Calculated properties

Within HSE06 hybrid DFT, a (110)-oriented NaCl-type NpTe surface (10.8 Å film) is found to have a calculated band gap of 0.00 eV.

HfGe$_2$SiO$_8$ (space group Immm) was studied in WC, where its calculated band gap equals 2.13 eV.

Within HSE06 hybrid DFT, a (11$\bar{2}$0)-oriented GeHfO$_3$ surface (space group R3m) (5.8 Å film) is found to have a calculated band gap of 4.48 eV.

Within r2SCAN meta-GGA, AlBiO$_3$ (space group Pcca) is found to have a calculated band gap of 2.80 eV.

A sheet of MoVS4 (space group Cm) (2 layers) was studied in HSE06+D3(BJ), where its calculated band gap equals 0.00 eV.

Within r2SCAN meta-GGA, a (100)-oriented RhRuBaP$_2$ surface (space group I$\bar{4}$m2) (4.0 Å film) is found to have a calculated band gap of 0.00 eV.

Sn$_2$RbKS$_2$O (space group C2/m) was studied in SCAN, where its calculated band gap equals 1.03 eV.

A (0001) film of La2Pd6P (about 11 Å thick (on the ordered crystal's own axes), with Pt for the outermost Pd) was studied in HSE06 hybrid DFT, where its calculated band gap equals 0.00 eV.

Within HSE03, a (001)-oriented NiV$_2$Si$_2$ surface (space group C2/m) (7.6 Å film) is found to have a calculated band gap of 0.00 eV.

Within HSE06 hybrid DFT, the (110) surface of CoCu2 (space group P2/m) (8.5 Å film) is found to have a calculated band gap of 0.00 eV.

Within HSE12s, the (001) surface of V2MoGe6 (space group C222) (13.2 Å film) is found to have a calculated band gap of 0.00 eV.

Within HSE06 hybrid DFT, a (110)-oriented In$_2$Sc$_3$Mg surface (space group P4/mmm) (5.0 Å film) is found to have a calculated band gap of 0.00 eV.

Ni$_3$Pt$_3$Co (space group Cm) was studied in PBEsol+DMFT, where its calculated band gap equals 0.00 eV.

a (100)-oriented Co$_3$RhMn$_4$ surface (space group I4/mmm) (4.0 Å film) was studied in DFT (PBEsol), where its calculated band gap equals 0.00 eV.

Ba4CuAgAu2O8 (space group I4/mmm) was studied in DFT (PBEsol), where its calculated band gap equals 0.00 eV.

PdRh (space group P$\bar{3}$m1) was studied in DFT (PBEsol), where its calculated band gap equals 0.00 eV.